Calculated properties

According to r2SCAN + T-matrix, the Cu_i defect in α-Al2O3 (in the q = +1 charge state) (remark: not checked against measurements; the defect's scattering is probably a little low; a charged defect's resonance can depend on the cell's size; rough, as an atom is too loosely held to be harmonic) has a lowest resonant phonon-scattering frequency (sharp or broad, from the scattering phase shifts) of 1.7 THz.
At the r2SCAN meta-GGA level, a freestanding [100]-oriented nanowire, 2.04 nm in diameter, of Ta (Im-3m, No. 229) (60 atoms per unit cell) (remark: not checked against measurements) shows an excess energy over the bulk crystal (0 K) of 0.598 eV/atom and an excess energy per nominal surface area (0 K) of 2.71 J/m².
At the r2SCAN meta-GGA level, Re diffusion in the Σ9 symmetric tilt grain boundary of fcc Ir with (221) boundary plane and [1-10] tilt axis (remark: this method missed its lab check; not relaxed in its magnetic state) shows a segregation energy from its most stable site in bulk Ir (negative if bound) of -0.14 eV.
At the r2SCAN meta-GGA level, vacancy-mediated migration of aluminum in niobium silicide (NbSi2) (P6222, No. 180) (on the Si sublattice, in a pair with one Si vacancy) shows a Bader charge of Al (in the lowest state) of 1.24 e, a magnetic moment of Al (in the lowest state) of 0 μB, a relaxation volume (in the lowest state) of 1.8 Å³, a shortest Al-Si distance (in the lowest state) of 2.52 Å and a shortest Al-Nb distance (in the lowest state) of 2.69 Å.
According to HSE06 ΔSCF on r2SCAN geometries, the Ge_La-Ge_La complex in hexagonal La2O3 (charge -2, on the O site with 4 La at 2.37 to 2.45 Å, atom: Ge with 3 O at 1.93 to 1.95 Å, part of the defect) (remark: such values missed their lab check) has a core-level Ge 2p binding-energy shift (relative to Ge on La's site at charge +1) of -1.38 eV.
At the r2SCAN meta-GGA level, a Ga atom (with a share of the trapped electrons; neighbours O at 1.89, 1.94 and 1.95 Å; nearest metal Ga at 2.49 Å; 2.39 Å from the defect) at interstitial H (charge -1; as a hydroxyl; nearest metals Ga at 2.4 Å, Ga at 2.5 Å, Ga at 2.6 Å, Ga at 2.6 Å and Ga at 2.9 Å) in amorphous Ga-Zn oxide (Ga:Zn = 5:1) (remark: such values missed their lab check; a learned potential made the glass; metals trap two of the electrons; includes a lasting rearrangement of the glass) shows a quadrupole coupling C_Q of ⁷¹Ga of -28.3 MHz and a field-gradient asymmetry η of 0.26.
According to harmonic transition-state theory on r2SCAN+rVV10//rev-vdW-DF2, *HfH(NH)Cl → *Hf(NH)Cl + *H on the Hf/N-terminated HfN(100) facet (remark: the same calculation in rev-vdW-DF2 missed its lab check on barriers) has a log10 of the forward rate constant in s⁻¹ (200 °C) of 4.1, a log10 of the forward rate constant in s⁻¹ (300 °C) of 5.7, a log10 of the forward rate constant in s⁻¹ (400 °C) of 6.9 and a log10 of the backward rate constant in s⁻¹ (300 °C, per site at unit coverages) of 8.5.
According to r2SCAN molecular dynamics, one impact of a neutral 25 eV Kr atom on pristine (-111) facet of m-HfO2 (θ = 0°, aim point 0.1 Å from the topmost Hf atom, impact parameters 1.69 Å to O at the top and 0.10 Å to Hf at 0.9 Å below the top, T = 0 K, depth positive below the host's topmost atom and negative above) (remark: one trajectory, not a mean) has a distance from the projectile to its nearest atom (at 58.7 fs) of 2.36 Å, a distance from the projectile to its nearest atom (at 76.7 fs) of 3.00 Å, a distance from the projectile to its nearest atom (at 94.4 fs) of 3.34 Å and a distance from the projectile to its nearest atom (at 112.7 fs) of 3.79 Å.
According to HSE06 hybrid DFT, Ga_As near the Al2O3/As-terminated GaAs(001) interface (1.5 Å into the GaAs from interface 2, the lower As-terminated (001) face of GaAs against Al2O3, at a site bonded to 1 Al + 1 As + 2 Ga, Fermi level at the VBM of GaAs, against α-Ga and grey As) (remark: one site in one model; includes a wider rearrangement of the stack; not converged with the cell's size; a hybrid's energy for a metal is a doubtful reference; not checked against measurements) has a formation energy (charge +2) of 0.46 eV and a formation energy (charge +1) of 0.81 eV.
According to optB86b-vdW on r2SCAN geometries, dissolved Sc in Nb4N3 (I4/mmm) (rich limits set by the pure elements or spontaneous vacancies, ignoring other compounds) (remark: the same calculation in r2SCAN missed its lab check) has an equilibrium activation energy of diffusion by Nb vacancies, from its most stable site (Nb-rich) of 5.70 eV and an equilibrium activation energy of diffusion by Nb vacancies, from its most stable site (N-rich) of 3.69 eV.
At the LC-ωPBE-D3(BJ)/SMD//B3LYP-D4 level, the aqueous cleavage of the B-N bond of B(NH2)2-NHB(NH2)2 (a cluster model of boron nitride) by water (helped by H3PO4) (3 further explicit waters, etchant at 1 mol/L, associative path) (remark: this method missed its lab check; probably overstates the barrier, as another protonated group would leave first) shows a Gibbs energy barrier at 25 °C (largest rise from the reactants or any minimum reached first) of 63.0 kJ/mol and a log10 of the Eyring rate per bond in s⁻¹ (25 °C, 1 mol/L of etchant) of 1.8.
At the LAK on r2SCAN geometries level, an O atom (bonded to 1 In, 1 Ga and 1 Zn; 3.23 Å from the defect) at an O vacancy holding one H (charge -1; as H on metal; the missing O was bonded to 3 In and 1 Zn; nearest metals Zn at 1.7 Å, In at 1.9 Å, In at 2.0 Å, In at 2.4 Å and Ga at 3.7 Å) in amorphous In-Ga-Zn oxide (In:Ga:Zn = 2:1:1) (remark: such values missed their lab check; a learned potential made the glass; it may ionize in a larger cell; metals trap two of the electrons, and in HSE06 such forms are almost never as stable as charge +1) shows a quadrupole coupling C_Q of ¹⁷O of 4.85 MHz.
At the DFT (PBEsol) level, In segregant at the O-terminated Rh(111)/SiO2(0001) coincidence interface (SiO2 as α-quartz) (interfacial solute density of one atom per 0.81 nm², 13:4 surface cells in coincidence at 13.9°, SiO2 side strained by -1.5% and -1.5%) (remark: the same calculation in r2SCAN missed its lab check; an idealized interface, with no sites tried inside the SiO2; the fracture surfaces are metastable; the bare oxygen-rich face may have a lower form) shows a Rice-Wang change in the work of separation per solute atom (negative if embrittling) (solute on the Rh fracture surface) of -1.29 eV.
According to optB88-vdW//rev-vdW-DF2, CCHCHCHO(a) → CCHCHCO(a) + H(a) on the Pt(111) facet (remark: the same calculation in rev-vdW-DF2 missed its lab check) has an activation barrier from the adsorbed reactant of 0.51 eV.
At the HSE06 hybrid DFT level, F adatom, Se side, on free-standing monolayer Janus 2H-WSSe (remark: a charge is only barely stable; such values missed their lab check) shows a transition level above valence band (+1/0) of 0.06 eV, a transition level below conduction band (+1/0) of 2.18 eV and a transition level relative to the vacuum level (+1/0) of -5.76 eV.
At the rev-vdW-DF2 level, the reaction Pt(CH3)3(Cp)* → Pt(CH3)2(Cp)* + CH3* on Si-terminated PtSi(011) (axes b < a < c) precovered with 17.7 Pt per nm² (simulation cell of 1.58 nm² in the surface plane) (remark: this method missed its lab check on clean surfaces' barriers; the barrier may be far too high, as the path may not begin at the reactant's lowest pose) shows an energy of the transition state relative to the gas-phase reactant of -0.99 eV.
According to DFT (PBEsol), perovskite BaTiO3 with 2 substitutional Na_Ba and 1 V_O in 8 formula units (cell relaxed to zero stress, most favorable configuration found, in space group Pm, pseudocubic coordinate system with a ≤ b ≤ c) (remark: not checked against measurements; the cell is polar, so this may be a frozen ferroelectric's response; includes local shifts around the defects) has an ionic polarization from formal charges of 23.4 μC/cm².
At the HSE06 hybrid DFT level, the Sr_W defect in 2H-WSe2 (P63/mmc, No. 194) (remark: a further charge may be stable; a charge may not be stable) shows a lowest stable charge of -2 e.
According to LAK on r2SCAN geometries, an O atom (bonded to 1 In and 2 Ga; 3.19 Å from the defect) at an O vacancy (charge +2; the missing O was bonded to 1 In and 2 Ga; nearest metals Ga at 2.0 Å, Ga at 2.3 Å, In at 2.5 Å, Ga at 2.9 Å and Ga at 3.1 Å) in indium gallium oxide (amorphous, 1 In per 2 Ga) (remark: such values missed their lab check; a learned potential made the glass) has a quadrupole coupling C_Q of ¹⁷O of 5.96 MHz.
According to DFT (PBEsol), the band of the antisymmetric C-H stretch of CH3 bonded to N (the higher in wavenumber of 2 such; one mode per cell) at the reacting site after the step SiMe3(NMe2) → SiMe3* + NMe2* on clean α-quartz SiO2(0001), its surface capped by siloxane (Si-O-Si) bridges (lateral cell size 1.4 nm²) (remark: such values missed their lab check in r2SCAN+rVV10; the product may have lower forms) has a harmonic wavenumber of 3057 cm-1.
According to transition-state theory on HSE06-D3(BJ)//r2SCAN+rVV10, the etch step (*N)2(*NH)SiF + HF(g) + HF(g) → (*N)2SiF2···*NH2 + HF(g) (HF adding across the Si-N back bond (to *NH), with a second HF as the proton's relay) on β-Si3N4 (0001) slab with 6.0 surface NH2 and 6.0 surface NH per square nanometer (lateral cell area of 1.50 nm²) (remark: r2SCAN+rVV10 missed its lab check on barriers; a higher saddle may lie on the way; the products lie above the transition state) has a log10 of the rate constant of crossing the barrier in s⁻¹ (from the adsorbed state, 25 °C) of -8.1, a log10 of the rate constant of crossing the barrier in s⁻¹ (from the adsorbed state, 250 °C) of 0.6 and a log10 of the rate constant of crossing the barrier in s⁻¹ (from the adsorbed state, 600 °C) of 5.2.
At the HSE06 hybrid DFT level, carbon-site fluorine complexed with silicon-site vanadium in 4H-SiC (4H polytype, charge 0, spin 1, on the hexagonal site of Si and the quasi-cubic site of C, about Cs symmetry, nucleus: Si with 4 C at 1.86 to 1.89 Å, 3.05 Å from the atom with the most spin, mean of 2 alike) shows a net spin on the atom (in its Voronoi cell) of 0.005 electrons, a net s spin on the atom (in its PAW sphere) of 0.001 electrons and a net p spin on the atom (in its PAW sphere) of 0.002 electrons.
At the transition-state theory with Eckart tunneling on ωB97M-V//ωB97X-D3(BJ) (ωB97X-V for some structures) level, the gas-phase ligand exchange Ru(acac)2(CO)2 + AlH3 → RuH(acac)(CO)2 + AlH2(acac) (acac: acetylacetonate) (remark: not checked against measurements; one step's saddle wasn't found in DFT; overstated, as the saddle lies below the reactants) shows a log10 of the rate constant in cm³ molecule⁻¹ s⁻¹ (100 °C, high-pressure limit) of -9.4, a log10 of the rate constant in cm³ molecule⁻¹ s⁻¹ (200 °C, high-pressure limit) of -9.5, a log10 of the rate constant in cm³ molecule⁻¹ s⁻¹ (300 °C, high-pressure limit) of -9.9 and a log10 of the rate constant in cm³ molecule⁻¹ s⁻¹ (400 °C, high-pressure limit) of -10.3.
At the LAK on r2SCAN geometries level, Se-doped InN (P63mc, 6.25% of N sites substituted, 2.0×10²¹ cm⁻³) (periodic charge-neutral doping, pristine r2SCAN lattice constants, SOC not included) (remark: not checked against measurements) shows a Fermi level above the conduction band edge (undoped host with as many electrons in rigid bands) of 2.016 eV and a density of states at the Fermi level (undoped host with as many electrons in rigid bands) of 2.9e+21 per eV per cm³.
According to HISS, the N_Si-Ni_i complex in Si-I (spin state with total moment 0 μB for defect charge +1 and 1 μB for defect charge 0, metastable form of the defect at charge 0) (remark: a lower electronic state was found; such barriers missed their lab check, and real ones can be far lower) has a classical capture barrier from the configuration-coordinate curves (hole capture at charge 0) of 0.00 eV and a Marcus capture barrier (hole capture at charge 0) of 0.01 eV.
At the PBEsol at r2SCAN's lattice level, the O_F-V_F complex in fluorite CaF2 (charge -1, C2v symmetry, local vibrational mode: the 3rd highest of 3) (remark: may lie within the host's longitudinal optical band) shows a harmonic wavenumber of 444 cm-1.
At the optB88-vdW//rev-vdW-DF2 level, the reaction H2* → 2 H* on Si-terminated MnP-type RhSi(011) (axes b < a < c) precovered with 15.2 H per nm² (simulation cell of 1.58 nm² in the surface plane) (remark: not checked against measurements) shows a reaction energy (each species adsorbed separately) of 0.32 eV.
At the rev-vdW-DF2 level, the reaction SiH2Cl2* → SiH2Cl* + Cl* on Si-terminated NiSi2(111) precovered with 8.7 Cl per nm² (simulation cell of 1.15 nm² in the surface plane) (remark: this method missed its lab check on clean surfaces' barriers; the barrier may be too high, as the path starts above the reactants' lowest state; the surface itself rearranges; the layer rearranges into a higher form than its reference, and a lower one may exist) shows an energy of the transition state relative to the gas-phase reactant of 2.81 eV.
At the TASK level, an O vacancy with added F near the interface of orthorhombic Hf0.5Zr0.5O2(100) on amorphous SiO2 (within orthorhombic-phase Hf0.5Zr0.5O2 at a distance of 5.9 Å from interface 1) (remark: one site in one model; the same calculation in HSE06 missed its lab check) shows a transition level above valence band of orthorhombic Hf0.5Zr0.5O2 (+1/0) of 4.87 eV.
At the HSE06 hybrid DFT level, interstitial H near the interface of HfO2 on GaAs(110) (5.4 Å into the amorphous HfO2 from interface 1, the upper (110) face of GaAs against HfO2, bonded to 1 O at charge +1, bonded to 2 Hf at charge -1, Fermi level at the VBM of GaAs, against H2 molecules) (remark: one site in one model; the H stays a proton, with its electrons on the stack's own atoms; not checked against measurements) shows a formation energy (charge 0) of 2.05 eV.
At the HSE06 hybrid DFT level, the Co_Ti defect in rutile TiO2 (charge 0, spin 1/2, about C1 symmetry, nucleus: O with 2 Ti at 1.87 to 2.07 Å and 1 Co at 1.89 Å, 1.89 Å from the atom with the most spin) (remark: a lower, rearranged state exists) shows a principal ¹⁷O hyperfine value (smallest in size) of -2.78 MHz, a principal ¹⁷O hyperfine value (middle in size) of 13.4 MHz, a principal ¹⁷O hyperfine value (largest in size) of -13.9 MHz and a core-polarization part of the isotropic ¹⁷O hyperfine coupling of -2.72 MHz.
According to PBE0-D3(BJ) on r2SCAN+rVV10 geometries, one N2 molecule in ZrSiO4 in non-crystalline form (most stable site in a single supercell, center 2.47 Å from the nearest unperturbed host atom, shortest guest–host distance d(N–O) = 2.62 Å) (remark: not checked against measurements; a learned potential made the glass) has a solution energy (from the free gas, negative if bound) of 0.20 eV.